We ran rVV10 on trigonal C4 Si2 Ta1 Ti1 (P3m1) (remark: doubtful: it includes the strain energy of another functional's geometry) and found that its enthalpy of formation is -0.09 eV/atom. When cubic Co2 Sn1 Zn1 (Fm-3m) is calculated with DFT (PBEsol), the wavenumber of the lowest-lying optical phonon at the Brillouin zone centre (negative if imaginary) is 183.8 cm^-1. We ran HSE06 hybrid DFT on tetragonal Sn2 Y1 Zn1 (I4/mmm) and found that its enthalpy of formation is -0.45 eV/atom. When rhombohedral Ge1 K1 P1 (R3m) is calculated with DFT (PBEsol), the calculated band gap is 0.73 eV. When cubic Hg1 Pd7 (Fm-3m) is calculated with HSE06 hybrid DFT, the calculated band gap is 0.00 eV. When monoclinic Al3 Ga1 Sb4 (Cm) is calculated with DFT (PBEsol), the transverse acoustic velocity vT in polycrystalline form is 2.513 km/s and the Debye temperature from elastic constants is 270.6 K. When monoclinic Nb1 S4 Sc1 (P2/c) is calculated with r2SCAN meta-GGA, the average volume per atom is 20.4 Å³/atom. When rhombohedral Br3 Cs1 Pb1 (R-3c) ((0001) biaxial strain, ε = +3%) is calculated with DFT (PBEsol), the E_strain is 6.486 meV per atom and the average in-plane stress (tensile positive) is 0.892 GPa. We ran HSE06 hybrid DFT on InGa4P5 (R3m) and found that its conduction-band effective mass is 0.16 m_0. We ran r2SCAN+D3(BJ) on trigonal As5 P3 (P3m1) (uniaxially strained by +3% along [11-20]) and found that its N(E) within ~0.2 eV of EF is 0.126 states/eV per atom, its E_strain is 7.461 meV per atom and its uniaxial normal stress (compression negative) is 3.299 GPa. When KLi2SeCl (I4mm) is calculated with r2SCAN meta-GGA, the average volume per atom is 23.1 Å³/atom. When Pd5In (P4/mmm) (on the lattice of Au5In) is calculated with OFR2, the N(E) within ~0.2 eV of EF is 1.159 states/eV per atom.